{"compound": "perovskite SrTiO3 with 3 Ba for Sr in 4 formula units", "system": "lowest arrangement found, (001) film at +1% biaxial strain, space group Pmm2, pseudocubic axes a ≤ b, single domain at 0 K and fixed strain", "method": "DFT-PBEsol", "remark": "the same calculation in r2SCAN+rVV10 missed its lab check; for one orientation of the dopants; the cell is polar, so this may be a frozen ferroelectric's response; omits the quantum motion that keeps real SrTiO3 non-polar", "directionally averaged static relative permittivity ε_r": 168, "out-of-plane static dielectric constant": 410, "ε_a(0)": 46.7, "static permittivity ε_b": 46.7, "static relative permittivity along the c axis": 410}
{"compound": "gas-phase dissociation V(NEtMe)3 → V(NEtMe)2 + NEtMe", "method": "r2SCAN-D4//ωB97X-D3(BJ)", "remark": "not checked against measurements", "energy required to break the bond at T = 0 K [eV]": 3.13}
{"compound": "a 2-atom Mn cluster on α-cristobalite SiO2(101) with 4.9 single silanols per nm²", "system": "unreacted with the surface", "method": "DFT-PBEsol", "remark": "the same calculation in r2SCAN+rVV10 missed its lab check; the heaped form may be barely stable, or a saddle; its magnetic state differs between methods", "energy of the heaped or upright form less the flat-lying form [eV]": 0.20}
{"compound": "a 5-atom Al cluster on Ru(0001), with a full layer of H in fcc hollows", "system": "unreacted with the surface", "method": "RPBE", "remark": "the same calculation in r2SCAN+rVV10 missed its lab check; a larger cell may hold a lower, longer shape; rests on an intact structure that is metastable against reacting with the surface", "energy of the heaped or upright form less the flat-lying form [eV]": 0.17}